DFT-PBEsol run on barium rhenium oxide BaReO₃ (P6₃mc), (0001)-plane biaxial strain: -1% finished: computed bandgap = 0.00 eV
GW (G0W0@PBE) run on SrAs₂O₆ (P-31m), pressure: 2 GPa finished: computed bandgap = 6.29 eV